krypton–barium neutral-atom pair in isolation, lowest electronic state found, relative to the separated-atom limit by scalar-relativistic LDA (remark: not checked against measurements) → interaction energy at a separation of 0.8 Å 593.8 eV, interaction energy at a separation of 0.9 Å 381.0 eV, interaction energy at a separation of 1 Å 256.5 eV, interaction energy at a separation of 1.1 Å 178.2 eV, interaction energy at a separation of 1.2 Å 125.9 eV, interaction energy at a separation of 1.3 Å 89.30 eV
ordered Ga₀.₁₂₅Al₀.₈₇₅N (#8), substitutional iron on the aluminum site (Fe_{Al}), chemically ordered alloy, 2a site, 4 N neighbors, mean bond length 1.90 Å by r²SCAN → closest iron–nitrogen distance, charge state +2 1.84 Å, off-center distance of the Fe dopant, charge state +2 0.02 Å, closest iron–nitrogen distance, charge state +1 1.88 Å, off-center distance of the Fe dopant, charge state +1 0.01 Å, closest iron–nitrogen distance, charge state 0 1.96 Å, off-center distance of the Fe dopant, charge state 0 0.00 Å